Computed values

hybrid DFT (HSE06) predicts that Ag substituting for Cu in chalcopyrite CuGaTe2 in I-42d (25% Ag) has a lattice parameter a of 6.136 Å, a length of lattice vector c of 12.09 Å, a ⟨d_NN⟩ (dopant site, 4-fold coordination) of 2.749 Å and a ΔV/V (per-atom volumes) of 2.901 %.
SevenNet-0 (machine-learned potential) gives the (10-10) face of CaPt2In in P6_3/mmc, No. 194 (11.8 Å thick) a surface energy σ of 1.01 J m⁻².
PET-OMat-S (machine-learned potential) gives In2AlGa2As4Bi in C222_1, No. 20 a v_t (polycrystal) of 2.265 km s⁻¹ and a Debye temperature from elastic constants of 247.1 K.
HISS predicts that YLuSi2 in Pm, No. 6 has a calculated VBM–CBM gap of 0.00 eV.
DFT (PBEsol) predicts that Co8Cu in I4/mmm, No. 139 has a bulk modulus K of 231 GPa.
DFT (r2SCAN) gives the (001) face of Pd2InSb in P2_1/c, No. 14 (9.2 Å thick) a work function Φ of 4.44 eV.
DFT (r2SCAN) gives a neutral Pt-site vacancy (site 3 of 3) in PdPt3Ge2 in Pmc2_1, No. 26 (24-atom host supercell, chemical potentials taken from the elemental phases) a defect formation enthalpy ΔH_f of 0.39 eV.
DFT-LDA gives Fe2Co in Fmmm, No. 69 a mean density of states in a window of roughly ±0.2 eV centred on E_F of 0.648 states/eV per atom, a Fermi velocity averaged over the Fermi surface of 4.071 10⁵ m/s, a spin polarization near the Fermi level of -43.89 % and a maximum atom-resolved spin moment of 2.564 μB.